Simulation summary

Compound  Space group  Case  experimental value  Theory  Remark  Result
SrRh$_{2}$P$_{2}$  I4/mmm  neutral Sr vacancy, supercell of 25 atoms  -  r²SCAN-L  -  DOS within ~0.4 eV of E$_{F}$ 0.627 states/eV per atom
MgYNi2Ga2  P-3m1  -  -  r2SCAN meta-GGA  -  formation energy from the elements -0.53 eV atom⁻¹
Ca$_{3}$IrSn$_{3}$  C2/m  -  -  PET-MAD-S 1.6 (machine-learned potential)  -  compression modulus 49 GPa
WPd2Pt6  Immm  -  -  PET-OMAD-S (machine-learned potential)  -  average volume per atom 14.9 Å3/atom
Hf$_{4}$C$_{3}$  R-3m  -  -  MS-B86bl  -  DOS within ~0.2 eV of E$_{F}$ 0.373 states/eV per atom
Al$_{3}$GaS$_{4}$Se$_{2}$  Cm  -  -  HSE06 hybrid DFT  -  calculated E$_{g}$ 3.61 eV
YAu$_{5}$  F-43m  Ni at the Au position (6-fold site), 5% Ni doping  -  DFT (PBEsol)  -  DOS within ~0.4 eV of E$_{F}$ 0.477 states/eV per atom
AgBC4N4  P-43m  Al substituting for B, 1 in 4  -  DFT (PBEsol)  -  substitutional energy 0.38 eV
Ca3TaO6  R-3  neutral Ta vacancy (site 2 of 2), 40-atom cell  -  r2SCAN meta-GGA  -  avg. 1NN radial relaxation around the defect (+ outward, − inward) -0.579 Å; maximum change in position of a host atom 1.832 Å
SnGe$_{2}$Si$_{5}$  P1  -  -  r2SCAN meta-GGA  -  cell length a 3.982 Å; b-axis length 6.905 Å; cell parameter along the c axis 6.917 Å
InGa$_{2}$AlSb$_{4}$  P-42m  neutral Al vacancy, 32-atom supercell, referenced to the pure elements  -  DFT (PBEsol)  -  defect formation enthalpy ΔH$_{f}$ 2.12 eV
half-Heusler HfPtPb  -  (110) slab, 11.3 Å slab  -  r²SCAN+SOC  doubtful: it includes the strain energy of another functional's geometry  specific surface energy 1.64 J/m2
IrSnSe$_{4}$  C2/m  S at the Se position (next to 1 Ir and 2 Sn), 1-in-24 replacement  -  r²SCAN+D3(BJ)  -  DOS within ~0.4 eV of E$_{F}$ 0.577 states/eV per atom
rock-salt InAs  Fm-3m  -  -  HISS  -  DOS within ~0.4 eV of E$_{F}$ 0.465 states/eV per atom
Rb$_{2}$SrCaAs$_{2}$  P-4m2  -  -  MVS  -  calculated largest spacing between adjacent energy levels near the Fermi level 2.106 eV; calculated occupied-unoccupied gap 2.106 eV
In4Cu4BiSb3  P-43m  -  -  r2SCAN meta-GGA  doubtful  DOS within ~0.4 eV of E$_{F}$ 0.460 states/eV per atom
TaNbC2  P2/m  -  -  r2SCAN meta-GGA  -  DOS within ~0.4 eV of E$_{F}$ 0.321 states/eV per atom
Zr$_{3}$In  -  (0001) film, ~10 Å thick, outermost In replaced by Pb  -  DFT-LDA  -  DOS within ~0.2 eV of E$_{F}$ 1.260 states/eV per atom
CSiO$_{4}$  P2$_{1}$  neutral O vacancy (site 2 of 4), supercell of 24 atoms  -  r2SCAN meta-GGA  -  avg. 1NN radial relaxation around the defect (+ outward, − inward) -0.301 Å; maximum change in position of a host atom 0.514 Å
YMn2Si2  I4/mmm, No. 139  (100) face, d_slab = 5.8 Å  -  DFT (PBEsol)  -  specific surface energy 2.33 J/m2
TiCo  Cmcm  -  TiCo (Pm-3m): band gap 0 eV (a metal, no gap)  vdW-DF3-opt1  -  calculated E$_{g}$ 0.00 eV
MnPtCu$_{2}$  I4/mmm  -  -  DFT (PBEsol)  -  DOS within ~0.4 eV of E$_{F}$ 0.423 states/eV per atom; spin polarization around the Fermi energy -8.88 %; largest atomic spin magnetic moment 3.663 μB
TiRhCu2  I4/mmm  -  -  MACE-MPA-0 (machine-learned potential)  -  elastic stiffness constant C$_{44}$ 116.8 GPa; Poisson's ratio (Voigt–Reuss–Hill average) 0.335
tavorite LiFeSO4F  P-1  neutral Fe vacancy (site 1 of 2), 32-atom cell  -  HISS  -  calculated occupied-unoccupied gap 1.789 eV; total spin magnetic moment of the cell 6 μB; largest atomic spin magnetic moment 4.211 μB